Computed values

Within r2SCAN+rVV10, SiCl4 adsorbed on amorphous HfO$_2$ film surface with an areal OH density of 6.7/nm² (surface cell area 1.19 nm²) (remark: one patch of a glass that a learned potential made) is found to have a Δμ per cell on adsorption (positive for positive end outward) of -0.92 e Å, a zero-point vibrational energy correction to E$_{ads}$ of 0.07 eV and an adsorption entropy ΔS$_{ads}$ at 250 °C and 1 bar, harmonic approximation of -195 J/(mol K).